Calculated properties

r2SCAN+rVV10 run on hexagonal La₂O₃(0001) hydroxylated to 10.0 OH groups/nm², Zr atom (in C4H12N2Zr; bonded to 2 N, and to 3 O of the surface) of the adsorbed product of the step O-H* + O-Zr(NMe2)3* → (O)2Zr(NMe2)2* + HNMe2 (earlier: Zr(NMe2)4 binds at O-H and loses NMe2 as HNMe2), coverage = 0.83/nm2 (remark: one of several forms of this termination; the surface is metastable, as it has a lower form; the product may have lower forms) finished: minimum Zr–N bond length = 2.12 Å, maximum Zr–N bond length = 2.19 Å, length of the shortest bond from zirconium to surface oxygen = 1.95 Å, Zr-O bond length to surface (max) = 2.26 Å, Δz above the uppermost heavy atom of the adsorbate-free surface = 1.0 Å
r2SCAN+rVV10 run on 4H-SiC(0001) with a monolayer of OH (one on each top Si site), Zr atom (bonded to 4 N, and to O of the surface) of intact adsorbed Zr(NMe2)4, coverage = 1.02/nm2 (remark: an idealized termination; at best metastable, as a reacted form is lower) finished: minimum Zr–N bond length = 2.04 Å, maximum Zr–N bond length = 2.14 Å, length of the Zr-O bond to the substrate = 2.57 Å, Δz above the uppermost heavy atom of the adsorbate-free surface = 2.6 Å